When Cs₃InPu₂Br₉ in #12 is calculated with r2SCAN+rVV10, the density of states at the Fermi level with spin-orbit coupling is 0.51 per eV per atom.